| Compound | Symmetry | Theory | Heat of formation [eV per atom] |
|---|---|---|---|
| ZrZn2Ga | P63/mmc | DFT (PBEsol) | -0.17 |